Calculated properties

tetragonal AgZnPO4 (space group I-4), (001) in-plane biaxial strain of -0.8% / PBEsol / ε(0) 7.1
Nb2O2IBr3 (space group P1), +2% uniaxial strain along [010] / r2SCAN+D3(BJ) / minimum optical phonon frequency ω_min at the Γ point (imaginary modes negative) 63.61 cm^-1
BaPtZn (space group P63/mmc), -1% uniaxial strain along [11-20] / PET-OMat-S (machine-learned potential) / minimum optical phonon frequency ω_min at the Γ point (imaginary modes negative) 44.46 cm^-1
Mo3P (space group Pm-3n) / PBEsol+DMFT / largest persistent d-electron local moment in the paramagnet 0.023 μB / maximum short-time (τ = 0) d-shell moment 1.743 μB / m*/m_band 1.090
orthorhombic AuPd (space group Pmmn) / LDA / N(E) within ~0.2 eV of EF 0.984 states/eV per atom
orthorhombic Nb2WMo (space group Pmmm) / LDA / atomic volume 16.0 Å3/atom
triclinic SnGe7Si4 (space group P1), (001) in-plane biaxial strain of +0.8% / PBEsol / E_strain 1.534 meV atom⁻¹ / mean biaxial stress (tension positive) 1.337 GPa
As2OSeS (space group P1), -1.6% biaxial strain in the (010) plane / PET-MAD-S 1.6+D3(BJ) (machine-learned potential) / minimum optical phonon frequency ω_min at the Γ point (imaginary modes negative) 42.47 cm^-1
rhombohedral Zn7Se2Te5 (space group R3m) / PBEsol / atomic volume 26.3 Å3/atom
monoclinic Ba2YZrO6 (space group C2/m), ε_biax = +2.4% in the (001) plane, all other strains zero / HSE06 / N(E) within ~0.2 eV of EF 0.642 states/eV per atom / E_strain 14.21 meV atom⁻¹ / mean biaxial stress (tension positive) 5.877 GPa
Sn3NO4F3 (space group R3), at 10 GPa / HSE06 (remark: without LO-TO splitting) / highest Γ-point phonon frequency 1454 cm^-1
BaLu3 (space group P4/mmm) / PET-MAD-S 1.6 (machine-learned potential) (remark: without LO-TO splitting) / highest Γ-point phonon frequency 112 cm^-1
cubic Be4IrGa (space group F-43m) / SevenNet-0+D3(BJ) (machine-learned potential) / heat of formation -0.42 eV/atom
monoclinic LaBiO2Se (space group P2_1/m), +1.5% uniaxial strain parallel to [001] / HSE06 / calculated VBM–CBM gap 3.05 eV
trigonal GaAl2P3 (space group P3m1), +2% uniaxial strain parallel to [0001] / PET-OMAD-S+D3(BJ) (machine-learned potential) / E_strain 3.476 meV atom⁻¹ / σ (uniaxial, tension positive) 2.818 GPa
trigonal Au2Ga2Sn (space group P-3m1) / LDA / heat of formation -0.17 eV/atom